Simulation summary

Crystal & Symmetry & Case & Functional & Remark & Result \\
\hline
oxidation of the Ge–Ge bond in the germanium cluster model GeH(GeH3)F–GeH3 by peracetic acid in aqueous solution & - & extra explicit H2O: 3, etchant: 1 mol/L, reaction type: multistep oxidation & PBE0-D3(BJ)/SMD//B3LYP-D4 & this method missed its lab check; the change with temperature is unreliable; ωB97M-V's barriers for Ge and SiGe are far above those from measured etch rates & decadic logarithm of the Eyring–Polanyi rate per bond in s⁻¹ at 80 °C with etchant at 1 mol dm⁻³ -4.4 \\
amorphous phase of In-Ga-Zn-O with 1:3:6 cation stoichiometry & - & Zn atom (neighbours O at 1.91, 1.98, 2.00 and 2.09 Å; nearest metal Ga at 2.76 Å; 3.48 Å from the defect) at interstitial H (charge 0; as H on metal; nearest metals Zn at 1.8 Å, Zn at 1.8 Å, Ga at 2.4 Å, Ga at 2.7 Å and Zn at 3.0 Å) & r2SCAN & a learned potential made the glass; the structure isn't a minimum in HSE06; this form is never the stable one in HSE06 & s contribution to the local spin moment in the PAW sphere -0.001 electrons; p-electron spin moment of the atom within its PAW sphere -0.001 electrons; d contribution to the atomic spin moment inside the PAW sphere 0.004 electrons \\
Mo(110) with half a monolayer of O adsorbed at three-fold hollows in a (2×1) pattern & - & Cl atom (bonded to Ta; Cl-Ta 2.26 Å; one of 2 alike) of intact adsorbed TaCl5, adsorbate coverage of 0.89 per nm² & r²SCAN ΔSCF on r²SCAN+rVV10 geometries & not checked against measurements; at best metastable, as a reacted form is lower & ΔEB(Cl 2p3/2) vs. TaCl5(g) (Cl bound to Ta, 2.32 Å from its heavy neighbor) after adding the work function Φ of the adsorbate-free surface -1.54 eV; initial-state part of the Cl 2p3/2 shift (relative to Cl bonded to Ta in gaseous TaCl5, 2.32 Å from its heavy neighbour, after adding the adsorbate-free surface's work function) 0.74 eV; final-state (screening) part of the Cl 2p3/2 shift (relative to Cl bonded to Ta in gaseous TaCl5, 2.32 Å from its heavy neighbour, after adding the adsorbate-free surface's work function) -2.28 eV \\
amorphous Ga-Zn oxide (Ga:Zn = 1:1) & - & Zn atom (neighbours O at 1.88, 1.89 and 1.96 Å; nearest metal Ga at 2.89 Å; 3.06 Å from the defect) at an O vacancy (charge +2; the missing O was bonded to 2 Ga and 2 Zn; nearest metals Ga at 2.5 Å, Zn at 2.6 Å, Zn at 3.0 Å, Ga at 3.1 Å and Zn at 3.1 Å) & r²SCAN ΔSCF & not checked against measurements; a learned potential made the glass; without the cell's charged background, about 0.2 eV higher per unit of positive charge & XPS chemical shift ΔEb of the Zn 2p level relative to its mean in the defect-free film 1.19 eV \\
monoclinic HfO2 & - & C-Ba pair (C_O–Ba_Hf), charge +2, at a 3-fold site of O, C1 symmetry, local vibrational mode: the highest of 3, mainly a stretch of O-C & r2SCAN & its lab check passed, but had no case like this; the structure may be metastable in r2SCAN & harmonic wavenumber 1333 cm⁻¹; harmonic wavenumber ν̃ with the defect's carbon-12 atom replaced by carbon-13 1302 cm⁻¹; harmonic frequency ω with an O atom 1.29 Å away from the defect's C labeled as ¹⁸O instead of ¹⁶O 1307 cm⁻¹ \\
K2Mg5Sn3 & I4/mmm & r2SCAN-optimized geometry & r2SCAN & - & areal ballistic conductance for transport normal to the (001) plane 0.0283 ×10¹⁵ S/m²; areal ballistic conductance for transport normal to the (100) plane 0.133 ×10¹⁵ S/m²; areal ballistic conductance for transport normal to the (110) plane 0.137 ×10¹⁵ S/m²; areal ballistic conductance for transport normal to the (101) plane 0.130 ×10¹⁵ S/m²; areal ballistic conductance for transport normal to the (111) plane 0.135 ×10¹⁵ S/m² \\
C2H6 on Ru(10-15) & - & - & rev-vdW-DF2 & - & d_max(C-H) within the adsorbate 1.13 Å; C-C bond length of the adsorbed species 1.52 Å \\
amorphous indium gallium oxide with an atomic In:Ga ratio of 1:1 & - & H atom (neighbours In at 1.89 Å (which has 4 O), In at 1.96 Å (5 O); nearest O at 2.55 and 2.56 Å) at interstitial H (charge -1; as H on metal; nearest metals In at 1.9 Å, In at 2.0 Å, Ga at 2.6 Å, In at 2.9 Å and Ga at 3.4 Å) & r2SCAN & such values missed their lab check, which had only other elements; a learned potential made the glass; usually not the lowest form at this charge; includes a lasting rearrangement of the glass & nuclear quadrupole coupling constant C_Q of ²H 0.059 MHz; asymmetry parameter of the nuclear quadrupole interaction 0.04 \\
amorphous SiO2 with 4.1 OH per nm² & - & chlorotrimethylsilane adsorbed, 1.45 nm² cell & transition-state theory on ωB97M-V//r²SCAN+rVV10 & not checked against measurements; one patch of a glass that a learned potential made; the slab has a lower form & Arrhenius activation energy Ea,des for desorption of the intact molecule, T = 250 °C 0.76 eV; log10 k_des (k_des in s⁻¹) for desorption of the intact molecule at 150 °C 7.1; log10 k_des (k_des in s⁻¹) for desorption of the intact molecule at 250 °C 8.9; log10 k_des (k_des in s⁻¹) for desorption of the intact molecule at 350 °C 10.1; log10 k_des (k_des in s⁻¹) for desorption of the intact molecule at 450 °C 10.9 \\
free-standing 2H-MoTe2 monolayer with an adsorbed Bi atom & - & - & HSE06 & the defect holds the carrier little better than the perfect sheet does; such values missed their lab check & acceptor level (0/-) above Ev 1.65 eV; acceptor level (0/-) below Ec -0.08 eV; (0/-1) charge transition level relative to the vacuum level -3.57 eV \\
adsorbed CHCCHCHCHC on the Ru/Si-terminated (110) surface of CsCl-type RuSi & - & - & rev-vdW-DF2 & this method missed its lab check & formation energy referenced to gas-phase CH4 and H2 7.50 eV \\
Ge dangling bond with two Ge and one Si back-bond near the SiO2/Si0.25Ge0.75(001) interface, the Si0.25Ge0.75 relaxed & - & 0.5 Å into the Si0.25Ge0.75 from interface 2, total charge 0, reaction: Ge-H → bare Ge + H in a nearby bond & RPBE & one path at one site in one model; the products have a lower arrangement; the same calculation in HSE06 missed its lab check & reverse activation energy 0.68 eV; EFS − EIS 1.37 eV \\
wurtzite ZnO doped with 16.7% Mg on the cation sites & - & film orientation (0001), -2% biaxial strain, single quasi-random Zn40Mg8O48 supercell, mono-domain & r2SCAN & not checked against measurements & stress-form piezoelectric constant (e33) 1.06 C m⁻²; stress-form piezoelectric constant (e31) -0.75 C m⁻²; stress-form piezoelectric constant (e15) -0.57 C m⁻²; e31,f -1.25 C m⁻² \\
HfZrO4 & Pc & F on O's site next to a vacancy of O, polar orthorhombic phase, Hf and Zr in alternate (001) planes, charge 0, spin 1/2, on the O site with 2 Hf and 1 Zr at a mean 2.11 Å and the O site with 2 Hf and 2 Zr at a mean 2.19 Å, about C1 symmetry, nucleus: Zr with 7 O at 2.03 to 2.30 Å, 3.56 Å from the atom with the most spin & r²SCAN on HSE06 geometries & hardly checked against measurements for such a metal; much of the isotropic part may be the PAW potential's error; the isotropic part is numerically unsure by about 3 MHz; the orbital term is left out, and may be large; the isotropic part lacks core polarization; in a test radical the isotropic part was over 25% off the all-electron value & ⁹¹Zr isotropic hyperfine coupling constant -7.00 MHz \\
Cu2O(100) slab with 5.6 bridge-bonded OH per nm² (native Cu oxide model) & - & MoCl5 adsorbed on a full inhibitor layer of aniline (bound by aniline + OH* → C6H6N* + H2O; 4.2 per nm²), 1.43 nm² of surface per supercell & transition-state theory on rev-vdW-DF2//r²SCAN+rVV10 & not checked against measurements; the adsorbed precursor is ionized, so this holds only at about one per cell; with estimated vibrations & Arrhenius activation energy Ea,des for desorption of the intact molecule, T = 400 °C 0.61 eV; log10 k_des (k_des in s⁻¹) for desorption of the intact molecule at 250 °C 10.7; log10 k_des (k_des in s⁻¹) for desorption of the intact molecule at 400 °C 12.0; log10 k_des (k_des in s⁻¹) for desorption of the intact molecule at 550 °C 12.8 \\
bare RuAl(110) & - & surface Ru atom (bonded to 6 Al and 4 Ru, and to O of the adsorbate; 0.1 Å above the adsorbate-free surface's top heavy atom) beside intact adsorbed H2O, coverage 1.00 per nm² & RPBE ΔSCF on r²SCAN+rVV10 geometries & its lab check passed, but had no case like this & EB(Ru 3d5/2) − EB(substrate Ru 3d5/2) 0.09 eV \\